DFT results

α-cristobalite SiO2(101) with 4.9 single silanols per nm², etch step (*O)ZrF3 + H2O(g) → *OH + ZrF3(OH)(g) (H2O breaking the last Zr-O back bond; once the site has reacted with 2 HF; Zr in place of the reacting Si atom; the site also has a dative bond to *OH), 1.63 nm² cell by r2SCAN+rVV10 → energy of the highest occupied state of the initial slab, referenced to vacuum -8.51 eV, lowest unoccupied level of the slab relative to the vacuum level before reaction -2.16 eV, highest occupied orbital energy ε_HOMO of the slab relative to E_vac (post-step, any volatile product removed) -7.87 eV, lowest unoccupied energy level of the slab relative to vacuum after the reaction step and removal of any gaseous product -1.40 eV
amorphous HfO2 with 6.7 F per nm², surface Hf atom (bonded to 6 O, and to O of the adsorbate; 3.9 Å below the adsorbate-free surface's top heavy atom) beside intact adsorbed HCOOH, coverage 0.84 per nm² by r2SCAN+rVV10 (remark: one small patch, and a learned potential made the glass; the surface is metastable, as it has a lower form; at best metastable, as a reacted form is lower; a bond of the surface opens) → distance from Hf to its nearest bonded O neighbour 2.06 Å, longest Hf-O bond distance 2.27 Å, bond length between surface Hf and adsorbate O 2.23 Å
silver diffusion in the Ru lattice by RPBE (remark: the same calculation in r2SCAN missed its lab check) → substitutional Ag energy relative to the most stable Ag site there 0.00 eV, energy of the Ag_Ru–v_Ru pair above the most favourable Ag configuration there 2.28 eV